crystal & case & theory & internuclear distance of the nitrogen-silicon bond [angstrom] \\
\hline
β-Si3N4(0001) with 6.0 F and 6.0 NH per nm² & surface N atom (bonded to 3 Si; 1.1 Å below the surface's top heavy atom; one of 3 alike) & r²SCAN+rVV10 & 1.71 \\